Calculations on a Ga atom (bonded to 4 O; to 5 O without the defect; 2.33 Å from the defect) at interstitial H (charge +1; as a hydroxyl; nearest metals Ga at 2.3 Å, Ga at 2.3 Å, Ga at 2.5 Å, Ga at 2.5 Å and Ga at 3.1 Å) in amorphous Ga2O3 with r2SCAN meta-GGA (remark: not checked against measurements; a learned potential made the glass; without the cell's charged background, about 0.2 eV higher per unit of positive charge; with the core hole its sign may differ) yield an initial-state Ga 1s core-level binding energy shift relative to the Ga average in the defect-free film of -0.14 eV and an initial-state Ga 1s core-level shift (CLS) from the same atom's binding energy in the pristine structure of -0.01 eV.
With HISS, we obtain for an interfacial Ge dangling bond (Si₂Ge back-bonds) at SiO2 on unstrained Si0.25Ge0.75(001) (0.9 Å into the Si0.25Ge0.75 from interface 1, total charge 0, reaction: Ge-H + H′2 → Ge-H′ + HH′) (remark: one path at one site in one model; the products have a lower arrangement; the same calculation in HSE06 missed its lab check) a reverse reaction barrier of 2.54 eV and a reaction energy of 0.69 eV.
With HSE06 ΔSCF on r2SCAN geometries, we obtain for a metal with a share of the trapped electrons at an O vacancy holding one H (charge -1; with two electrons trapped on metals) in amorphous GaZnO_x (Ga/Zn = 1/2) (remark: not checked against measurements; a learned potential made the glass; without the cell's charged background, about 0.2 eV higher per unit of positive charge; some sites may ionize in a larger cell; some sites include a lasting rearrangement of the glass; most sites are probably less stable than at charge +1) a ΔEB(Zn 2p) relative to the Zn average in the defect-free film (mean of the 3 sites coordinated to 2 O) of 0.11 eV and a ΔEB(Zn 2p) relative to the Zn average in the defect-free film (mean of the 21 sites coordinated to 3 O) of -0.22 eV.
Calculations on the reaction NH2(g) + H* → NH3(g) (abstraction by a radical) at a surface C atom on 4H-SiC(000-1) with hydrogen surface termination (0.98 nm² supercell) with rev-vdW-DF2//r2SCAN+rVV10 (remark: not checked against measurements) yield a pre-reaction adsorption energy (negative = energetically favorable) of -0.19 eV, an overall reaction energy ΔE (isolated reactants → isolated products) of -0.50 eV, a ΔE_rxn from separated reactants to products still adsorbed on the surface of -0.73 eV and a desorption energy of the gas-phase product of 0.23 eV.
Calculations on randomly distributed Sn_Mo substitutional defects in cubic Mo [Im-3m] (defect-to-lattice-site ratio 6.0:100) with DFT (PBEsol) yield a volumetric mass density of 10.5 g cm⁻³ and a volumetric strain with respect to the ideal crystal with an equal number of sites (error bar of at least 0.5 percentage points) of 1.6 %.
Calculations on the W monomer on a monolayer of Ir strained pseudomorphically to Cu(111) with transition-state theory on PBEsol (remark: not checked against measurements; the adatom is metastable, as it's lower once it enters or rearranges the surface; the adatom is partly embedded, or the surface buckles under it; the added element's arrangement is assumed; the prefactor is assumed, and may be tenfold off) yield a single-path hopping rate in the most favourable direction at 25 °C of 380000 s⁻¹, a single-path hopping rate in the most favourable direction at 100 °C of 1.3e+07 s⁻¹, a single-path hopping rate in the most favourable direction at 250 °C of 8.4e+08 s⁻¹ and a single-path hopping rate in the most favourable direction at 400 °C of 8.9e+09 s⁻¹.
Calculations on an O atom (neighbours Ga at 1.92 Å (which has 4 O), Ga at 2.00 Å (5 O), In at 2.32 Å (6 O), In at 2.34 Å (6 O); 2.5 Å from the defect) at an O vacancy (charge +2; the missing O was bonded to 3 In and 1 Ga; nearest metals In at 2.0 Å, In at 2.0 Å, Ga at 2.2 Å, In at 2.6 Å and Ga at 3.7 Å) in amorphous InGaO_x (In/Ga = 3/1) with HSE06 ΔSCF on r2SCAN geometries (remark: not checked against measurements; a learned potential made the glass; without the cell's charged background, about 0.2 eV higher per unit of positive charge) yield an O 1s binding energy relative to the average for oxygen in the defect-free film of 0.53 eV.
Calculations on Ti(CH3NCH2)(N(CH3)2)Cl2 adsorbed on Si-terminated C49-TiSi2(021) (axes a < c < b) with RPBE//rev-vdW-DF2 (remark: the same calculation in rev-vdW-DF2 missed its lab check) yield an E_form (ref. Ti(s), CH4(g), NH3(g), HCl(g), H2(g)) of 1.77 eV.
With r2SCAN+rVV10//rev-vdW-DF2, we obtain for the dissociation of adsorbed CH3O into adsorbed HCHO and H on Rh(100) (remark: the same calculation in rev-vdW-DF2 missed its lab check) a transition-state energy relative to the adsorbed reactant of 0.47 eV.
Calculations on the reaction NiCp(NO)* → Ni(NO)* + (Cp)* on Ni-terminated δ-Ni2Si(100) (axes b < a < c) precovered with 5.7 CH3 per nm² (surface cell area 1.05 nm²) with harmonic transition-state theory on optB88-vdW//rev-vdW-DF2 (remark: the same calculation in rev-vdW-DF2 missed its lab check on clean surfaces' barriers; the layer rearranges into a higher form than its reference, and a lower one may exist; may be too fast, as any rise to the separated fragments isn't counted) yield a log10 of the forward rate constant in s⁻¹ at 200 °C of -2.6, a log10 of the forward rate constant in s⁻¹ at 300 °C of 0.3, a log10 of the forward rate constant in s⁻¹ at 400 °C of 2.4 and a log10 γ (reaction probability per gas-phase collision with the surface, no blocking by the layer, 300 °C) of -2.7.
Calculations on a shorted PbZr0.5Ti0.5O3-based FeCAP (P4mm phase, (001) orientation) with Ir(001) electrodes (17 cation planes thick, ending in (Zr,Ti)O2, ordered alloy, fcc Ir strained to fit the film, abrupt single-domain model, planes counted from the interface that the polarization points away from) with r2SCAN+rVV10 (remark: not checked against measurements) yield an out-of-plane polar cation–anion displacement in cation layer 13 of 0.32 Å, an out-of-plane polar cation–anion displacement in cation layer 14 of 0.42 Å, an out-of-plane polar cation–anion displacement in cation layer 15 of 0.32 Å, an out-of-plane polar cation–anion displacement in cation layer 16 of 0.38 Å and an out-of-plane polar cation–anion displacement in cation layer 17 of 0.33 Å.
Calculations on P on Al's site in InAl7N8 [Cm] (an ordered alloy, on the 2a site with 4 N neighbours at a mean 1.91 Å) with HSE06 hybrid DFT (remark: a charge may not be stable) yield a lowest stable charge state of -2 e.
Calculations on the band of the twist of SiH2 bonded to N and O (one mode per cell) at the reacting site before the step O-SiH2(NEt2)* + H2O → O-SiH2(OH)* + HNEt2 (earlier: SiH2(NEt2)2 binds at O-H and loses NEt2 as HNEt2) on amorphous InGaZnO4 with 6.9 OH per nm² (1.2 nm² cell) with r2SCAN+rVV10 (remark: one small patch, and a learned potential made the glass) yield a contribution of the assigned motion to the band of 74 %.
With r2SCAN on HSE06 geometries, we obtain for the Ir(Zr) defect in baddeleyite (ZrO2) (charge +3, spin 2, about C1 symmetry, nucleus: Zr with 7 O at 2.04 to 2.26 Å, 3.23 Å from the atom with the most spin) a spin density integrated over the atom's Voronoi cell of 0.001 electrons.
With harmonic transition-state theory on RPBE//rev-vdW-DF2, we obtain for the reaction Al(CH3)(Cp)* → Al(CH3)* + (Cp)* on Al-terminated NiAl(100) (remark: an adsorbate's ring lies on the surface, and has nearly left its metal; no saddle, as the path falls straight to the products) a log10 of the forward rate constant in s⁻¹ at 200 °C of 11.7, a log10 of the forward rate constant in s⁻¹ at 300 °C of 12.0 and a log10 of the forward rate constant in s⁻¹ at 400 °C of 12.2.
Calculations on gaseous InMe2(OSiMe3) (name: dimethyl(trimethylsiloxo)indium) with binary-encounter-Bethe (BEB) theory on G0W0 levels//ωB97X-D3(BJ) (remark: not checked against measurements) yield a total cross section for ionization by electron impact at 10 eV of 0.0827 Å², a total cross section for ionization by electron impact at 12 eV of 0.967 Å², a total cross section for ionization by electron impact at 15 eV of 3.61 Å², a total cross section for ionization by electron impact at 20 eV of 9.62 Å², a total cross section for ionization by electron impact at 30 eV of 17.9 Å² and a total cross section for ionization by electron impact at 50 eV of 24.6 Å².
Calculations on P segregated to the coincidence interface between W(001) and TiN(001) (interfacial solute density of one atom per 0.80 nm², 8:9 surface cells in coincidence at 45°, TiN side strained by -0.2% and -0.2%) with r2SCAN meta-GGA (remark: not checked against measurements; an idealized interface, with no sites tried inside the TiN) yield a ΔE_seg^s, bulk W substitutional site → TiN fracture surface (negative if segregation is favored) of -1.50 eV.
With r2SCAN+rVV10, we obtain for polar orthorhombic (Pca21) ZrO2 with Mg on 6.25% of the cation sites and Ta on 12.5% of the cation sites (no applied stress, one SQS realization with cell contents Zr26Ta4Mg2O64) a volume per cation of 33.39 Å3 and an average anion off-centring along the polar direction, relative to the fluorite sites of 0.275 Å.
With r2SCAN+rVV10, we obtain for the band of the Si-O stretch of OH bonded to Hf and Si (mixed with the torsion of OH bonded to Si; 2 modes per cell) at the reacting site before the step Hf-O-H* + TiCl4 → Hf-O-TiCl3* + HCl (earlier: HfCl4 binds at O-H and loses Cl as HCl, then H2O replaces the grafted group's Cl with OH, releasing HCl (three times)) on Q³ α-cristobalite SiO2(101) surface (4.9 SiOH nm⁻²) (cell area 1.6 nm²) (remark: not checked against measurements) an integrated IR absorption intensity per cell, polarised along the surface normal of 23 km/mol.
Calculations on an O atom (bonded to 3 Al at 1.76 to 1.86 Å; 3.3 Å from the defect's centre; 1.7 Å into the amorphous Al2O3 from the interface) at a Ga dangling bond (backed by three As) with added F (charge 0; 0.6 Å into the In0.5Ga0.5As from the interface) in a stack of In0.5Ga0.5As(110) with an overlayer of Al2O3 with r2SCAN ΔSCF on HSE06 geometries (remark: atoms' shifts narrowly missed their lab check; one small model of the interface; the alloy is an ordered stand-in) yield an oxygen 1s binding energy minus its average over the interior of the amorphous Al2O3 lacking the defect of -0.76 eV.
With r2SCAN+rVV10, we obtain for the reaction O-H* + TiCl4 → O-TiCl3* + HCl (first ligand exchange) on GaN (0001) terminated by OH on 75% of the top Ga sites and H2O on the other 25% (1.05 nm² surface cell) (remark: other bonds change too; the polar slab has an unscreened field; the saddle may be that of another motion) a zero-point energy correction to the activation energy from the adsorbed state of -0.03 eV and a zero-point energy correction to the transition-state energy relative to the separated reactants of -0.01 eV.
With binary-encounter-Bethe (BEB) theory on G0W0 levels//ωB97X-D3(BJ), we obtain for gaseous MnO2Cl (name: chlorodioxomanganese) (remark: not checked against measurements; a ground state's spin is unsure) a maximum total electron-impact ionization cross section of 9.26 Å² and an electron energy at the ionization cross section maximum of 91 eV.
Calculations on polar orthorhombic HfO2 (space group 29) with a cation-site Sn fraction of 6.25% (uniform switching with polar-spacer interchange, (001) film, ε_biax = 0%, one quasirandom Hf30Sn2O64 cell) with r2SCAN+rVV10 (remark: this method missed its lab check; real films switch at far lower fields) yield an intrinsic coercive field from the maximum slope of the switching path, forward of 17.1 MV/cm and a theoretical intrinsic coercivity from the steepest slope of the polarization-reversal path, backward of 17.5 MV/cm.
With HSE06 (relaxed in HSE06) + transition-state theory with r2SCAN prefactors, we obtain for H_i in a-In-Zn-O (In:Zn = 2:1) (remark: a learned potential made the glass; the activation energy is too high, to judge by measurements) a σ(Ea) of the defect diffusivity across samples, q = +1, T = 100–400 °C of 0.23 eV.
Calculations on the reaction Zr(NEtMe)4 → Zr(NEtMe)3* + NEtMe* (dissociative adsorption) on bare Si(100)-p(2×2) with buckled dimers (1.18 nm² supercell) with r2SCAN+rVV10 (remark: crowded by its periodic images; the saddle covers only a later part of the step) yield a change in outward dipole moment per cell from the initial surface to the transition state of 0.82 e Å, a Hirshfeld atomic charge q of the Zr reaction center at the transition state of 0.86 e and a Hirshfeld atomic charge q of the N reaction center at the transition state of -0.17 e.
Calculations on the decomposition of Al(CH3)3* to Al(CH3)2* + CH3* on Cl-covered Al/Co-terminated CoAl(110) at 6.6 Cl/nm² (surface cell area 0.91 nm²) with optB88-vdW//rev-vdW-DF2 (remark: this method puts whole depositions too far uphill) yield a ΔE of reaction with adsorbates at infinite separation of -0.51 eV.
Calculations on Ga vacancy near the pseudomorphic Al0.25Ga0.75N/GaN(0001) interface (6.1 Å into Al0.25Ga0.75N from interface 2, N-face GaN (000-1) / Al0.25Ga0.75N, 4-fold N coordination) with HISS (remark: one site in one model; a metastable level in HSE06; the defect moves or rebonds away from this site; includes a wider rearrangement of the stack; not converged with the cell's size; the same calculation in HSE06 missed its lab check) yield an E(+3/+2) − EV, with EV of GaN of 1.29 eV.
With DD-r2SCAN, we obtain for N on O's site in rutile GeO2 [P42/mnm] (net spin 0 μB at charge +3 and 1 μB at charge +2) (remark: it has rearranged away from the named sites; one charge is never the lowest (negative U); the same atoms are lower as another defect; a lower electronic state was found; one vibration describes it poorly; such values missed their lab check) a dimensionless Huang–Rhys coupling constant S for the defect relaxing in charge state +3 from its charge +2 geometry of 41, a ħΩ (charge +3, +3/+2 configuration coordinate) of 52 meV and a ħΩ (charge +2, +3/+2 configuration coordinate) of 43 meV.
With r2SCAN+rVV10, we obtain for the reaction H2S(g) → SH* + H* (dissociative adsorption; SH goes to the Ga atom and H to the Sb atom) at two bonded surface atoms (bare Ga and bare Sb) on clean GaSb(110) (1.58 nm² cell) a d(S–Ga) at the TS (bond formed) of 2.38 Å, a d(H–Sb) at the TS (bond formed) of 1.88 Å, a R(S-H) in the transition-state geometry, bond broken of 1.94 Å and a lower bound on the TS imaginary frequency of 802 cm^-1.
With HSE06 on r2SCAN geometries, we obtain for the recoil ejection of Hf from the surface of monoclinic HfO2 (-111) slab, initially bare and then modified by exchanging O for 2 Br (3.1 per nm²) (outward normal kick, Hf site with 5 Hf-O and 2 Hf-Br bonds to the surface, 2.43 Å down from the uppermost atom, 1.31 nm² surface cell at 0 K) (remark: not checked against measurements) an energy required to fully detach neutral Hf without re-optimisation of any atomic positions of 23.46 eV.
Calculations on substitutional N on the O site in amorphous Ga-Zn-O (Ga:Zn = 5:1) with DD-PBE0 (remark: a learned potential made the glass; not checked against measurements, and a related check on crystals missed; the sites that gave a value needn't be typical) yield an O vacancy filling energy standard deviation across sites (½N2 as the source, initial charge +2, final charge -1, Fermi energy at the CBM) of 0.74 eV.
Calculations on the reaction Y-O + H2 → Y-H + H-O of one molecule with one Y-O bond in Y2O3 (amorphous) (single reaction site picked for a low TS: breaking bond 2.32 Å, first shell of attacked Y 6 O, first shell of leaving O 3 Y, angles to the bond at leaving atom 96° and 131°) with r2SCAN+rVV10 (remark: this method missed its lab check on reaction energies; a learned potential made the glass; other bonds change too; the search is unsure in glasses with a metal) yield an overall reaction energy from the free gas molecule and guest-free glass to the product (negative if downhill) of 0.13 eV.